Computed values

Q: What does G0W0@ωB97X-D3(BJ)//ωB97X-D3(BJ) give for gaseous Rh(EtCp)(C2H4)2 (name: (ethylcyclopentadienyl)bis(ethylene)rhodium) (remark: not checked against measurements)?
A: The ionisation energy of occupied level 25, counted from the highest, degenerate levels grouped is 20.4 eV, the ionisation energy of occupied level 26, counted from the highest, degenerate levels grouped is 22.4 eV, the ionisation energy of occupied level 27, counted from the highest, degenerate levels grouped is 23.6 eV, the ionisation energy of occupied level 28, counted from the highest, degenerate levels grouped is 24.7 eV and the ionisation energy of occupied level 29, counted from the highest, degenerate levels grouped is 27.0 eV.